Computed values

HSE06 gives an As-on-O substitution (4-fold site) in A-type Y₂O₃ (As doping level: 11.1%) a calculated widest band gap in the vicinity of the Fermi level of 2.337 eV, a calculated ε(lowest unoccupied) − ε(highest occupied) of 0.213 eV, a net μ_spin per cell of 1 Bohr magnetons and a maximum local spin moment of 0.309 Bohr magnetons. When undoped Y2O3 (Ia-3) is measured, the band gap is 5.6 eV (approximate value).
r2SCAN gives a Zn-on-Cu substitution in Cs₅CuO₂Te [P4/mmm, tetragonal] (1/4 substitution) (remark: doubtful: the moment doesn't fit the electron count, so bands are partly filled on this k-mesh) a calculated widest band gap in the vicinity of the Fermi level of 0.614 eV and a calculated ε(lowest unoccupied) − ε(highest occupied) of 0.000 eV.
HSE06 predicts that an In-on-Ga substitution in ordered Ga₀.₂₅Al₀.₇₅As₀.₇₅Sb₀.₂₅ [Amm2, orthorhombic] (In doping level: 12.5%) has a calculated widest band gap in the vicinity of the Fermi level of 0.927 eV and a calculated ε(lowest unoccupied) − ε(highest occupied) of 0.927 eV.
rev-vdW-DF2 predicts that a Ga-on-Sn substitution in MgTl₂SnTe₄ [I-42m, tetragonal] (1/4 substitution) has a calculated widest band gap in the vicinity of the Fermi level of 0.560 eV and a calculated ε(lowest unoccupied) − ε(highest occupied) of 0.000 eV.
HSE12 gives a neutral vacancy on the Ti sublattice in TiSnS₄ [P222₁, orthorhombic] (24-atom simulation cell) a calculated widest band gap in the vicinity of the Fermi level of 1.454 eV and a calculated ε(lowest unoccupied) − ε(highest occupied) of 1.454 eV.
N12-SX gives a Se-on-Sn substitution in Cu₂ZnSnS₄ [I-42m, tetragonal] (1/4 substitution) a calculated widest band gap in the vicinity of the Fermi level of 0.871 eV and a calculated ε(lowest unoccupied) − ε(highest occupied) of 0.871 eV.
DD-r2SCANH gives a neutral vacancy on the O sublattice (site 4 of 4) in MgTiNb₂O₈ [C2, monoclinic] (24-atom simulation cell) a calculated widest band gap in the vicinity of the Fermi level of 2.893 eV and a calculated ε(lowest unoccupied) − ε(highest occupied) of 1.329 eV.
r2SCAN gives a neutral Ti-on-Cr antisite defect (site 1 of 2) in NiCr₂TiO₆ [R3, rhombohedral] (40-atom simulation cell) a calculated widest band gap in the vicinity of the Fermi level of 1.480 eV and a calculated ε(lowest unoccupied) − ε(highest occupied) of 0.000 eV.